{"compound": "OSG network (SiCOH) of composition Si30C10O55H30 with a third as many CH3 groups as silicon atoms", "system": "one HF molecule, bottleneck geometry for a single cell: centre to nearest atom of the empty glass 1.54 Å, shortest guest–glass separation H···O 2.21 Å", "method": "r2SCAN+rVV10", "remark": "the glass is a bond-switching model", "hop length [Å]": 4.1, "max. net displacement of a matrix atom in the diffusion jump [Å]": 0.3, "energy barrier for that single jump from its higher-energy side at coarser settings [eV]": 0.19, "Em of that single hop from its lower-energy site (coarser settings) [eV]": 0.33}
{"compound": "organosilicate glass (SiCOH) with two methyl groups to three Si (modelled as Si27C18O45H54)", "system": "one CH4 molecule, at one cell's bottleneck, centred 1.77 Å from the nearest atom of the undisturbed glass, closest contact H to H 2.15 Å", "method": "r2SCAN+rVV10", "remark": "the glass is a bond-switching model; the gas only turns or shifts at the saddle; one of the path's saddles is unconfirmed, so the barrier may be too low; a lower path may be missing; the top is approximate, as no saddle converged", "hop length [Å]": 0.1, "max. net displacement of a matrix atom in the diffusion jump [Å]": 0.3, "energy barrier for that single jump from its higher-energy side at coarser settings [eV]": 0.38, "Em of that single hop from its lower-energy site (coarser settings) [eV]": 0.38}
{"compound": "non-crystalline SiOCN with 11 atom % H (represented by Si40O40N18C10H14)", "system": "one N2 molecule, in the bottleneck ring (7 Si, 2 N, 5 O) of one supercell, centered 1.76 Å from the nearest atom of the undistorted network, nearest contact 2.38 Å (N···O)", "method": "r2SCAN+rVV10", "remark": "the glass is a bond-switching model; for the intact gas, which may also react with the glass", "hop length [Å]": 8.7, "max. net displacement of a matrix atom in the diffusion jump [Å]": 0.2, "energy barrier for that single jump from its higher-energy side at coarser settings [eV]": 2.41, "Em of that single hop from its lower-energy site (coarser settings) [eV]": 2.41}
{"compound": "Al3O3N with an amorphous structure", "system": "one Ar atom, closest guest–host pair Ar···O at 2.58 Å, in one cell's bottleneck, bounded by a ring of 6 Al, 1 N and 5 O and centred 1.33 Å from the nearest atom of the glass without the guest", "method": "r2SCAN+rVV10", "remark": "a learned potential made the glass; bonds of the glass change; a lower path may be missing", "hop length [Å]": 1.3, "max. net displacement of a matrix atom in the diffusion jump [Å]": 1.3, "energy barrier for that single jump from its higher-energy side at coarser settings [eV]": 0.48, "Em of that single hop from its lower-energy site (coarser settings) [eV]": 0.48}
{"compound": "fluorine-doped silicate glass (SiOF) with 7 at% F (Si36F8O68 supercell)", "system": "one HCl molecule, bottleneck geometry for a single cell: centre to nearest atom of the empty glass 2.53 Å, shortest guest–glass separation H···F 1.75 Å", "method": "r2SCAN+rVV10", "remark": "the glass is a bond-switching model", "hop length [Å]": 4.0, "max. net displacement of a matrix atom in the diffusion jump [Å]": 0.6, "energy barrier for that single jump from its higher-energy side at coarser settings [eV]": 0.18, "Em of that single hop from its lower-energy site (coarser settings) [eV]": 0.39}
{"compound": "hydrogenated amorphous silicon, with 10% H (modelled as H12Si108)", "system": "one NH3 molecule, at one cell's bottleneck, in a ring of 17 Si atoms, centred 0.81 Å from the nearest atom of the undisturbed glass, closest contact H to H 1.64 Å", "method": "r2SCAN+rVV10", "remark": "a learned potential made the glass; for the intact gas, which may also react with the glass", "hop length [Å]": 5.6, "max. net displacement of a matrix atom in the diffusion jump [Å]": 0.2, "energy barrier for that single jump from its higher-energy side at coarser settings [eV]": 1.17, "Em of that single hop from its lower-energy site (coarser settings) [eV]": 1.28}
{"compound": "amorphous Si44O66 cell representing SiOₓ at x = 1.5", "system": "one H2O molecule, at the bottleneck of one simulation cell, within a ring of 8 Si and 6 O, centered 2.11 Å from the nearest atom of the unperturbed glass, shortest contact H···O 1.64 Å", "method": "r2SCAN+rVV10", "remark": "the glass is a bond-switching model", "hop length [Å]": 3.0, "max. net displacement of a matrix atom in the diffusion jump [Å]": 0.6, "energy barrier for that single jump from its higher-energy side at coarser settings [eV]": 0.48, "Em of that single hop from its lower-energy site (coarser settings) [eV]": 0.94}
{"compound": "amorphous SiO2", "system": "one Ne atom, at one cell's bottleneck, in a ring of 9 Si and 9 O atoms, centred 2.62 Å from the nearest atom of the undisturbed glass, closest contact Ne to O 2.69 Å", "method": "r2SCAN+rVV10", "remark": "a learned potential made the glass", "hop length [Å]": 3.6, "max. net displacement of a matrix atom in the diffusion jump [Å]": 0.0, "energy barrier for that single jump from its higher-energy side at coarser settings [eV]": 0.06, "Em of that single hop from its lower-energy site (coarser settings) [eV]": 0.09}